Simulation summary

Mg2Sn5S5Se2 (space group R3m), -1.6% biaxial strain in the (10-10) plane by MACE-MPA-0 (machine-learned potential) => energy difference ΔE with respect to the unstrained lattice 3.024 meV atom⁻¹, average in-plane stress (tensile positive) -1.252 GPa
ZnIn2GeO6 (space group R3), -2.4% uniaxial strain along [0001] by DFT (PBEsol) => energy difference ΔE with respect to the unstrained lattice 3.879 meV atom⁻¹, uniaxial stress (+ tensile, − compressive) -4.086 GPa
ScGaNb2O8 (space group P-1), +1.5% biaxial strain in the (010) plane by r2SCAN meta-GGA => energy difference ΔE with respect to the unstrained lattice 5.158 meV atom⁻¹, average in-plane stress (tensile positive) 5.139 GPa
HgGaCl4 (space group P-1), -1.2% uniaxial strain along [100] by rev-vdW-DF2 => energy difference ΔE with respect to the unstrained lattice 0.333 meV atom⁻¹, uniaxial stress (+ tensile, − compressive) -0.218 GPa
In6GaN7 (space group R3), +2.4% uniaxial strain along [1-100] by r2SCAN meta-GGA => energy difference ΔE with respect to the unstrained lattice 4.217 meV atom⁻¹, uniaxial stress (+ tensile, − compressive) 3.828 GPa
La3Te4 (space group I-43d), +1% uniaxial strain along [110] by MACE-MPA-0 (machine-learned potential) => energy difference ΔE with respect to the unstrained lattice 0.440 meV atom⁻¹, uniaxial stress (+ tensile, − compressive) 0.425 GPa
ordered Sn0.6Ge0.1Si0.3 (space group R3m), +1.5% biaxial strain in the (0001) plane by DFT (PBEsol) => energy difference ΔE with respect to the unstrained lattice 3.658 meV atom⁻¹, average in-plane stress (tensile positive) 1.467 GPa
rock-salt YN, -1% uniaxial strain along [001] by DFT-LDA => energy difference ΔE with respect to the unstrained lattice 1.508 meV atom⁻¹, uniaxial stress (+ tensile, − compressive) -3.562 GPa
Cd6S2SeTe3 (space group P3m1), -2.4% biaxial strain in the (10-10) plane, other dimensions held by DFT (PBEsol) => energy difference ΔE with respect to the unstrained lattice 12.93 meV atom⁻¹, average in-plane stress (tensile positive) -2.895 GPa
LiAcFeH6 (space group P3m1), -0.5% uniaxial strain along [0001] by DFT (PBEsol) => energy difference ΔE with respect to the unstrained lattice 0.092 meV atom⁻¹, uniaxial stress (+ tensile, − compressive) -0.448 GPa
Mg6Si2NF (space group Fm-3m), -1.6% biaxial strain in the (111) plane by BLYP => energy difference ΔE with respect to the unstrained lattice 3.604 meV atom⁻¹, average in-plane stress (tensile positive) -2.142 GPa
MnCuCo4Sn2 (space group P4/mmm), -0.75% biaxial strain in the (001) plane by PET-OMat-S (machine-learned potential) => energy difference ΔE with respect to the unstrained lattice 0.230 meV atom⁻¹, average in-plane stress (tensile positive) -0.350 GPa
Au6InSb (space group Pmm2), -3% uniaxial strain along [100] by PET-MAD-S 1.6 (machine-learned potential) (remark: doubtful: it relaxed to a cell whose proportions differ from the given one's by over 8%) => energy difference ΔE with respect to the unstrained lattice 1.848 meV atom⁻¹, uniaxial stress (+ tensile, − compressive) -0.998 GPa
ordered Ga0.5Al0.5P0.5As0.5 (space group P3m1), +1.5% biaxial strain in the (0001) plane by GFN1-xTB (tight binding) => energy difference ΔE with respect to the unstrained lattice 4.318 meV atom⁻¹, average in-plane stress (tensile positive) 2.035 GPa
Sc3CoIn (space group P63/mmc), -2.4% uniaxial strain along [1-100], other dimensions held by MACE-MPA-0 (machine-learned potential) => energy difference ΔE with respect to the unstrained lattice 4.134 meV atom⁻¹, uniaxial stress (+ tensile, − compressive) -2.771 GPa
NbAs2 (space group C2/m), -1% biaxial strain in the (100) plane by SevenNet-l3i5+D3(BJ) (machine-learned potential) => energy difference ΔE with respect to the unstrained lattice 2.198 meV atom⁻¹, average in-plane stress (tensile positive) -2.021 GPa
ZrSnS2Se2 (space group Cm), -1.5% biaxial strain in the (010) plane by PET-MAD-S 1.6 (machine-learned potential) => energy difference ΔE with respect to the unstrained lattice 2.950 meV atom⁻¹, average in-plane stress (tensile positive) -1.249 GPa
Mg2In4AlZnSn4 (space group I222), -1% biaxial strain in the (010) plane by DFT (PBEsol) (remark: doubtful) => energy difference ΔE with respect to the unstrained lattice 1.307 meV atom⁻¹
Li2AgAsSeS3 (space group Cm), +2.4% biaxial strain in the (100) plane, other dimensions held by DFT (PBEsol) => energy difference ΔE with respect to the unstrained lattice 6.201 meV atom⁻¹, average in-plane stress (tensile positive) 1.987 GPa
Zr2Pd2InP (space group I-42d), +2.25% biaxial strain in the (100) plane by PET-MAD-S 1.6 (machine-learned potential) => energy difference ΔE with respect to the unstrained lattice 8.732 meV atom⁻¹, average in-plane stress (tensile positive) 3.162 GPa
β-NaFeO2-type MgSiN2, +0.8% uniaxial strain along [001] by PET-OMat-S (machine-learned potential) => energy difference ΔE with respect to the unstrained lattice 0.585 meV atom⁻¹, uniaxial stress (+ tensile, − compressive) 2.210 GPa
Pd2Sn3 (space group P63/mmc), -4.5% biaxial strain in the (10-10) plane by SevenNet-l3i5 (machine-learned potential) => energy difference ΔE with respect to the unstrained lattice 19.04 meV atom⁻¹, average in-plane stress (tensile positive) -2.897 GPa
VNi5 (space group Cmmm), +1.5% uniaxial strain along [001] by SevenNet-0 (machine-learned potential) => energy difference ΔE with respect to the unstrained lattice 0.946 meV atom⁻¹, uniaxial stress (+ tensile, − compressive) 1.862 GPa
Ag3AuHg2O8 (space group P-1), -1% uniaxial strain along [100] by r2SCAN meta-GGA => energy difference ΔE with respect to the unstrained lattice 0.448 meV atom⁻¹, uniaxial stress (+ tensile, − compressive) -0.947 GPa
scheelite-type CaMoO4 (space group I41/a), +1% biaxial strain in the (001) plane by DFT-LDA => energy difference ΔE with respect to the unstrained lattice 1.511 meV atom⁻¹, average in-plane stress (tensile positive) 1.931 GPa
Fe7Ni3 (space group C2/m), +1% uniaxial strain along [001] by EAM (force field) => energy difference ΔE with respect to the unstrained lattice 0.540 meV atom⁻¹, uniaxial stress (+ tensile, − compressive) 1.390 GPa
WMo3VC5 (space group Amm2), +1% uniaxial strain along [001] by CHGNet 0.3.0 (machine-learned potential) => energy difference ΔE with respect to the unstrained lattice 0.862 meV atom⁻¹, uniaxial stress (+ tensile, − compressive) 2.604 GPa
Sc2OS2 (space group P4/nmm), +2.4% biaxial strain in the (001) plane by SevenNet-0 (machine-learned potential) => energy difference ΔE with respect to the unstrained lattice 11.14 meV atom⁻¹, average in-plane stress (tensile positive) 4.108 GPa
YMn2Co2 (space group I4/mmm), +1% biaxial strain in the (110) plane, other dimensions held by MACE-MPA-0 (machine-learned potential) => energy difference ΔE with respect to the unstrained lattice 1.909 meV atom⁻¹, average in-plane stress (tensile positive) 1.962 GPa
Co3Si (space group P63/mmc), +3% uniaxial strain along [0001] by PET-OMAD-S (machine-learned potential) => energy difference ΔE with respect to the unstrained lattice 10.92 meV atom⁻¹, uniaxial stress (+ tensile, − compressive) 11.35 GPa
ordered In0.125Ga0.875Se0.875S0.125 (space group P3m1), +3% biaxial strain in the (0001) plane, other dimensions held by PET-OMAD-S+D3(BJ) (machine-learned potential) => energy difference ΔE with respect to the unstrained lattice 14.72 meV atom⁻¹, average in-plane stress (tensile positive) 3.186 GPa
La2InO2 (space group I4/mmm), +1.6% biaxial strain in the (001) plane, other dimensions held by r2SCAN meta-GGA => energy difference ΔE with respect to the unstrained lattice 5.335 meV atom⁻¹, average in-plane stress (tensile positive) 2.040 GPa